{"compound": "P at the coincidence heterointerface of Ir(111) on Si-terminated 3C-SiC(111)", "system": "most stable site, one solute atom per 0.77 nm², matched at 4:3 surface cells, rotated by 30°, SiC strained by 1.9% and 1.9%", "method": "DFT-r2SCAN", "remark": "an idealized interface, with no sites tried inside the SiC", "distance from the P solute to the nearest Ir atom [Å]": 2.43, "distance from the P solute to the nearest C atom [Å]": 3.23, "distance from the P solute to the nearest Si atom [Å]": 3.26, "Bader charge on the P solute atom [e]": 0.18, "on-site moment of the P solute by Hirshfeld population analysis [μB]": 0.00, "V_Vor(P solute) [Å³]": 14.1}